First-principles data

## Pt6TlGa5 (space group P-62m)
r²SCAN results
shear modulus: 39 GPa
Young's modulus: 108 GPa

## Ag9Au17Te (space group Imm2)
r²SCAN results
shear modulus: 25 GPa
Young's modulus: 70 GPa

## Zr4SnC3 (space group P63/mmc)
GGA-PBEsol results
shear modulus: 121 GPa
Young's modulus: 294 GPa

## CsB2C4N (space group C2/c)
r2SCAN+rVV10 results
shear modulus: 57 GPa
Young's modulus: 145 GPa